Computed values

DFT (r2SCAN) predicts that the bcc Mo Σ19 (116)[1-10] symmetric tilt grain boundary containing Rh (substituting on the most open Mo site, one solute atom per 0.61 nm²) (remark: this method missed its lab check) has a segregation energy relative to a substitutional site in bulk Mo (negative = favorable segregation) of -0.69 eV.